Formula & Case & Theory & Remark & Result \\
\hline
Pca2₁ HfO$_{2}$:C (3.12% anion-site substitution, 3.12% of O sites vacant for charge compensation) & mechanically free, Hf$_{32}$C$_{2}$O$_{60}$ cell, monodomain, long axis as 1, polarization as 3, sign of P taken from the fluorite reference & PBEsol & not checked against measurements & piezoelectric tensor component e$_{33}$ -1.25 C/m²; piezoelectric tensor component e$_{31}$ -1.28 C/m²; piezoelectric tensor component e$_{32}$ -1.15 C/m²; piezoelectric tensor component e$_{15}$ -0.01 C/m²; piezoelectric tensor component e$_{24}$ 0.72 C/m² \\
polar orthorhombic (Pca21) HfO2 with La on 6.25% of the cation sites and compensating vacancies on 1.56% of the O sites & (001) film at 0% biaxial strain, one quasi-random Hf30La2O63 cell, single domain, axis 1 the long one and 3 along the polarization as counted from fluorite & PBEsol & not checked against measurements & piezoelectric tensor component e$_{33}$ -1.39 C/m²; piezoelectric tensor component e$_{31}$ -1.56 C/m²; piezoelectric tensor component e$_{32}$ -1.45 C/m²; piezoelectric tensor component e$_{15}$ -0.29 C/m²; piezoelectric tensor component e$_{24}$ 0.61 C/m² \\
wz-ZnS with a cation-site Ca concentration of 8.33% & fully relaxed, single Zn$_{44}$Ca$_{4}$S$_{48}$ SQS, single domain & LDA & not checked against measurements & piezoelectric tensor component e$_{33}$ 0.62 C/m²; piezoelectric tensor component e$_{31}$ -0.21 C/m²; piezoelectric tensor component e$_{15}$ -0.13 C/m²; e$_{31}$,eff of a substrate-clamped thin film -0.50 C/m² \\
Pca2₁ ZrO$_{2}$ with 6.25% Al on cation sites and 3.12% H on anion sites & cell and ions relaxed to zero stress, single Zr$_{30}$Al$_{2}$O$_{62}$H$_{2}$ SQS cell, single-domain state, 1 along the long axis, 3 along P measured from the fluorite phase & r2SCAN & not checked against measurements & piezoelectric tensor component e$_{33}$ -1.79 C/m²; piezoelectric tensor component e$_{31}$ -1.85 C/m²; piezoelectric tensor component e$_{32}$ -1.82 C/m²; piezoelectric tensor component e$_{15}$ -0.29 C/m²; piezoelectric tensor component e$_{24}$ 0.77 C/m² \\
polar orthorhombic (space group No. 29) Hf$_{0.5}$Zr$_{0.5}$O$_{2}$ with Sr on 3.12% of cation sites, compensating V_O on 1.56% and uncompensated V_O on 3.12% of O sites & cell and ions relaxed to zero stress, single Zr$_{16}$Hf$_{15}$SrO$_{61}$ SQS cell, single-domain state, 1 along the long axis, 3 along P measured from the fluorite phase & PBEsol & not checked against measurements & piezoelectric tensor component e$_{33}$ -1.24 C/m²; piezoelectric tensor component e$_{31}$ -0.93 C/m²; piezoelectric tensor component e$_{32}$ -1.26 C/m²; piezoelectric tensor component e$_{15}$ 0.04 C/m²; piezoelectric tensor component e$_{24}$ 0.78 C/m² \\
Pca2₁ Hf$_{0.5}$Zr$_{0.5}$O$_{2}$:C (1.56% anion-site substitution, 1.56% of O sites vacant for charge compensation) & cell and ions relaxed to zero stress, single Hf$_{16}$Zr$_{16}$CO$_{62}$ SQS cell, single-domain state, 1 along the long axis, 3 along P measured from the fluorite phase & r2SCAN+rVV10 & not checked against measurements & piezoelectric tensor component e$_{33}$ -1.11 C/m²; piezoelectric tensor component e$_{31}$ -1.34 C/m²; piezoelectric tensor component e$_{32}$ -1.37 C/m²; piezoelectric tensor component e$_{15}$ -0.16 C/m²; piezoelectric tensor component e$_{24}$ 0.79 C/m² \\
Li/Y co-substituted wurtzite ZnO with cation-site fractions of 8.33% Li and 8.33% Y & fully relaxed, single Zn$_{40}$Li$_{4}$Y$_{4}$O$_{48}$ SQS, single domain & LDA & not checked against measurements & piezoelectric tensor component e$_{33}$ 1.61 C/m²; piezoelectric tensor component e$_{31}$ -0.73 C/m²; piezoelectric tensor component e$_{15}$ -0.56 C/m²; e$_{31}$,eff of a substrate-clamped thin film -1.70 C/m² \\
ZrO$_{2}$:Nd (Pca2₁, 6.25% cation-site substitution, 1.56% of O sites vacant for charge balance) & (001) layer strained biaxially by -2%, random alloy modelled by a single Zr$_{30}$Nd$_{2}$O$_{63}$ SQS, no domain walls, long axis as 1 and polarization direction as 3, fluorite taken as the nonpolar reference & LDA & not checked against measurements & piezoelectric tensor component e$_{33}$ -1.52 C/m²; piezoelectric tensor component e$_{31}$ -0.31 C/m²; piezoelectric tensor component e$_{32}$ -2.02 C/m²; piezoelectric tensor component e$_{15}$ 0.04 C/m²; piezoelectric tensor component e$_{24}$ 0.94 C/m² \\